Simulation summary

compound	system	functional	remark	result
amorphous multicomponent oxide with In, Ga and Zn cations in a mole ratio of 2:1:2	O atom (bonded to 1 In and 3 Zn; 3.35 Å from the defect) at an O vacancy holding two H (charge +2; as one H on metal and a hydroxyl; the missing O was bonded to 3 In and 1 Ga; nearest metals Ga at 1.8 Å, In at 2.3 Å, In at 2.5 Å, In at 2.5 Å and Ga at 3.6 Å)	LAK on r²SCAN geometries	such values missed their lab check; a learned potential made the glass	C_Q(¹⁷O) -4.12 MHz
amorphous SiO2 with 4.1 OH per nm²	etch step (*O)2SiF2 + H2O(g) + H2O(g) → (*O)SiF2(OH) + *OH + H2O(g) (H2O breaking the Si-O back bond, with a second H2O as the proton's relay; once the site has reacted with 1 HF), at the Si that starts bonded to F at 1.57, F at 1.58, O at 1.60 and O at 1.61 Å, whose 1.61 Å bond breaks, 1.45 nm² cell	r²SCAN+rVV10	this method missed its lab check on barriers; one patch of a glass that a learned potential made; one site of one small amorphous model; the surface is metastable, as it has a lower form	activation barrier relative to the adsorbed reactants 0.83 eV; saddle-point energy relative to the separated-reactant asymptote -0.61 eV; overall activation barrier including desorption (largest uphill energy difference from any state to a later one) 0.92 eV
the gas-phase dissociative electron attachment e⁻ + ZrEtCl2 → ZrCl2 + C2H5⁻	-	PBE0-D3(BJ)//ωB97X-D3(BJ)	not checked against measurements	thermochemical threshold E_th(0 K) 3.33 eV
low-density a-InGaZnO4 model with ρ = 5.53 g·cm⁻³	metal atom (of those within 4 Å) whose 1s level changes most at interstitial H (charge +1)	LAK ΔSCF on r²SCAN geometries	not checked against measurements; a learned potential made the glass; without the cell's charged background, about 0.2 eV higher per unit of positive charge; some sites aren't minima in HSE06; some sites include a lasting rearrangement of the glass	mean Zn 2p core-level binding-energy shift over 11 Zn sites (relative to the Zn mean in the defect-free film) 0.30 eV; Zn 2p XPS binding-energy shift from the element's average in the defect-free film (lowest of 11 sites occupied by Zn) -0.29 eV; Zn 2p binding energy minus its mean over Zn atoms in the defect-free film, highest of 11 sites where the atom in question is Zn 0.67 eV
NiF2(110) surface	reaction Ni* + F* + Sn(acac)2(g) → Ni(acac)* + SnF(acac)(g) at a top Ni atom (originally bonded to 5 F), 1.20 nm^2 surface supercell	RPBE//r²SCAN+rVV10	not checked against measurements	ligand uptake energy (negative = exothermic) -0.37 eV
isolated neutral Si–Hg atom pair	lowest-energy spin-unrestricted solution found	scalar-relativistic r²SCAN	-	total spin squared ⟨S²⟩ at an interatomic distance of 2 Å 2.02; total spin squared ⟨S²⟩ at an interatomic distance of 2.2 Å 2.01; total spin squared ⟨S²⟩ at an interatomic distance of 2.4 Å 2.01
H on O's site in a stack of monoclinic ZrO2(010) between TiN(001) electrodes with 5.5 more O per nm²	N = 9.2×10¹³ cm⁻², m-ZrO2 site coordinated to 3 Zr, 10.0 Å from the electrode's outermost plane at interface 1	LAK	one site in one model; not checked against measurements	formation energy with E_F at the electrode Fermi level, relative to H2 and O2 molecules 4.61 eV
the gas-phase dissociative ionization e⁻ + Ir(OAc) → Ir⁺ + OAc + 2 e⁻	-	B2GP-PLYP-D3(BJ)//ωB97X-D3(BJ)	not checked against measurements; a ground state's spin is unsure	thermochemical threshold E_th(0 K) 11.87 eV